Computed values

Within r²SCAN+rVV10, orthorhombic Pr₂Os₃ (Immm) is found to have a cell volume per atom of 21.8 Å³/atom.